HfV2S4Se2 (P-3m1, no. 164), keeping the HfZr2S4Se2 lattice
functional: DFT-LDA
density of states within about 0.2 eV of the Fermi level: 0.634 states/eV per atom
spin polarisation near the Fermi level: 86.75 %
largest spin moment on one atom: 1.187 μB

MgYCu2 (P4/mmm, no. 123)
functional: DFT-LDA
volume: 17.0 Å³/atom